Simulation summary

a mean-field microkinetic model on rev-vdW-DF2 (worse than guessing on published processes) predicts that thermal ALD Ru on Ru(10-11), pulse sequence Ru(Cp)2 → O2 (doses: 10 Pa for 2 s then 100 Pa for 10 s, with 5 s purges) (remark: this model missed its lab check; the model has no sink for the precursor's carbon, so any that stays limits growth; saturation is unsure, as dense layers rebuild the surface; no growth of Ru, with solid RuO2 favoured; that may be false, as this functional puts deposition too far uphill) has a net Ru gain per ALD cycle at a substrate temperature of 100 °C of 0.00 atoms/nm².